First-principles data

(B, Ta) co-doped rutile TiO2 with 1 B and 1 Ta on Ti sites in 16 formula units, lowest-energy configuration found, relaxed to zero stress, space group P1, parent rutile axes with a ≤ b
functional: PBEsol on r²SCAN+rVV10 geometries
remark: not checked against measurements; the rutile cell can't hold a distortion that may lower it
mean Z*_aa(B): 3.16 e
⟨Z*_bb⟩ of B: 1.53 e
Born effective charge along c averaged over all B ions: 3.73 e
mean Z*_aa(O): -2.91 e
⟨Z*_bb⟩ of O: -2.92 e
Born effective charge along c averaged over all O ions: -3.50 e